## CaLa₂CoO₆ [P1̄]
r2SCAN+U results
me*: 21.00 m_0

## Li₂PbCeCl₈ [P1̄]
r2SCAN+rVV10 shifted to the HSE06 gap results
refractive index at 589 nm in a direction 31° from the b axis: 1.88
RI at 589 nm (vibration direction 29° from a): 2.02
RI at 589 nm (8° from the c axis): 2.12

## NiRh₄CuGa₂ [P4/mmm]
DFT-r2SCAN results
electric field gradient Vzz at Ni: 1.85 ×10²¹ V/m²
ηQ(Ni): 0.00
absolute value of the nuclear quadrupole coupling constant of nickel: 7.25 MHz
highest ν_NQR(Ni): 3.63 MHz
electric field gradient Vzz at Rh: 1.99 ×10²¹ V/m²
ηQ(Rh): 0.64

## TaV₂Sn [P4/mmm]
r2SCAN + SOC results
m_orb(V) for M ∥ c: -0.066 μB
orbital magnetic moment of vanadium with spins along the a axis: -0.055 μB

## Cs₂ThF₆ [Immm]
DFT-r2SCAN results
electric field gradient Vzz at Cs: -7.40 ×10²¹ V/m²
ηQ(Cs): 0.24
absolute value of the nuclear quadrupole coupling constant of cesium: 0.614 MHz
highest ν_NQR(Cs): 0.131 MHz
electric field gradient Vzz at Th: -25.1 ×10²¹ V/m²
ηQ(Th): 0.99

## CrAmO3 [Pnma]
r2SCAN+U results
energy above the ground-state hull: 0.0 meV/atom
ρ: 9.97 g/cm3
heat of formation with spin-orbit effects included: -2.925 eV/atom

## Nd₃Os₄Ge₁₃ [Pm3̄n]
DFT-r2SCAN results
modulus of elasticity in shear: 68.4 GPa
Young's modulus (Y): 173 GPa
Poisson's ratio: 0.27
ρ: 9.35 g/cm3
bulk modulus: 124 GPa
universal anisotropy index A^U: 0.00

## C12H15Cl2NO2S [Cc]
r2SCAN+rVV10 results
m*_DOS (electrons): 13 m_0
Nc at 300 K: 1.1e+21 per cm³
ΔE to next CB: 0.00 eV
effective hole mass: 13 m_0
valence-band density-of-states effective mass: 13 m_0
valence-band effective DOS at 300 K: 1.1e+21 per cm³

## La8CuAg2 [C2/m]
DFT-r2SCAN results
density of states at the Fermi energy: 0.91 per eV per atom

## Ti₂TaPd₈ [C2/m]
DFT-r2SCAN results
ωp: 3.06 eV
rms electron group velocity at EF: 3.48 ×10⁵ m/s
resistivity–mean free path product (ρλ): 20.0 ×10⁻¹⁶ Ω m²
smallest principal plasma frequency: 2.48 eV
largest principal plasma frequency: 3.36 eV
resistivity–mean free path product along the best axis: 15.3 ×10⁻¹⁶ Ω m²

## Sr2AgAl3 [Cm]
DFT-r2SCAN results
remark: metallic, and in good metals electrons carry most of the heat
electronic contribution to the thermal conductivity at 300 K (Wiedemann–Franz law): 15 W m-1 K-1
B/G ratio: 1.72
longitudinal speed of sound: 4.52 km/s
transverse wave speed cT: 2.59 km/s
average sound velocity: 2.87 km/s
Debye temperature TD: 291 K
amorphous limit of the lattice thermal conductivity: 0.63 W m-1 K-1

## Ti₂Pt₃Cu₄ [C2/m]
DFT-r2SCAN results
mean Bader basin volume V_Bader of Ti: 9.1 Å3
mean Bader basin volume V_Bader of Pt: 19.0 Å3
mean Bader basin volume V_Bader of Cu: 12.0 Å3

## Tl₅Te₂Br [I4/mcm]
r2SCAN+rVV10 results
elastic constant C11: 46.1 GPa
elastic constant C12: 18.4 GPa
elastic constant C13: 14.5 GPa
elastic constant C33: 42.6 GPa
elastic constant C44: 11.6 GPa
elastic constant C66: 13.1 GPa

## Zr2CoRh [P21/m]
DFT-r2SCAN results
largest sphere-integrated spin magnetisation: 0.85 μB

## Ti2Rh5Ga [Pbam]
DFT-r2SCAN results
ωp: 2.88 eV
rms electron group velocity at EF: 2.76 ×10⁵ m/s
resistivity–mean free path product (ρλ): 18.0 ×10⁻¹⁶ Ω m²
smallest principal plasma frequency: 2.33 eV
largest principal plasma frequency: 3.26 eV
resistivity–mean free path product along the best axis: 14.4 ×10⁻¹⁶ Ω m²

## LaIr3Ga4 [P4/mmm]
DFT-r2SCAN results
real dielectric function ε1(633 nm): -0.12
imaginary part of the dielectric function at 633 nm: 20

## MoMn₂B₄ [Immm]
DFT-r2SCAN results
ρλ along the worst axis: 14.1 ×10⁻¹⁶ Ω m²
degree of spin polarization of the current: -18 %

## Y2FeNi3Ge4 [P-4m2]
DFT-r2SCAN results
largest sphere-integrated spin magnetisation: 2.67 μB

## Pd₄Pt₂Sn [C2/m]
DFT-r2SCAN results
optical absorption per unit volume of a small spherical particle in water between 400 and 700 nm: 17 μm²/μm³
optical absorption per unit volume of a small spherical particle in water between 700 and 1350 nm: 3.3 μm²/μm³

## K₂Au₂P₂Se₆ [C2/m]
r2SCAN+rVV10 results
effective mass of electrons along the crystallographic b axis: 0.20 m_0
electron effective mass me* at 8° to [101̄]: 0.48 m_0
electron effective mass me* at 16° to [101]: 0.72 m_0

## SrCa₃Ag₄ [P4/mmm]
DFT-r2SCAN results
real dielectric function ε1(633 nm): -5.2
imaginary part of the dielectric function at 633 nm: 11

## ScPdSn [P6̄2m]
DFT-r2SCAN results
DOS at EF with SOC: 0.59 per eV per atom

## La₆FeAs₂ [P6̄2m]
r2SCAN+rVV10 results
elastic constant C11: 72.4 GPa
elastic constant C12: 31.5 GPa
elastic constant C13: 38.5 GPa
elastic constant C33: 82.2 GPa
elastic constant C44: 32.9 GPa

## HfHCl₃ [Ima2]
DFT-HSE06 results
computed band gap: 4.93 eV

## Li₅CuO₂S [P4/mmm]
DFT-HSE06 results
computed minimum vertical gap between the valence and conduction bands: 3.76 eV
computed Eg^SOC: 3.66 eV

## La₃Rh₂Pd₂Sn₄ [Immm]
DFT-r2SCAN results
average Bader charge of La: 1.58 e
average Bader charge of Rh: -0.83 e
average Bader charge of Pd: -1.04 e
average Bader charge of Sn: -0.25 e

## Y₂Cu₃Au [Imm2]
DFT-r2SCAN results
average Bader charge of Y: 1.75 e
average Bader charge of Cu: -0.72 e
average Bader charge of Au: -1.36 e

## YNi2Al2 [I4/mmm]
DFT-r2SCAN results
R(450 nm): 46 %
R(550 nm): 49 %
R(633 nm): 59 %
R(650 nm): 61 %

## Rb₂VI₅ [Cm]
r2SCAN+U+rVV10 results
hole effective mass along b: 0.54 m_0
a-axis hole effective mass: 1.6 m_0

## SrMg₂N₂ [P3̄m1]
DFT-r2SCAN results
B/G ratio: 1.32
longitudinal speed of sound: 7.35 km/s
transverse wave speed cT: 4.51 km/s
average sound velocity: 4.98 km/s
Debye temperature TD: 610 K
amorphous limit of the lattice thermal conductivity: 1.5 W m-1 K-1

## C₆H₆Br₂ [P3₂21]
r2SCAN+rVV10 results
hole effective mass mh* in the (001) plane: 24 m_0
hole mass parallel to the c-axis: 3.1 m_0

## Ti2Cr [Cmcm]
DFT-r2SCAN results
net magnetization: 0.00 μB/atom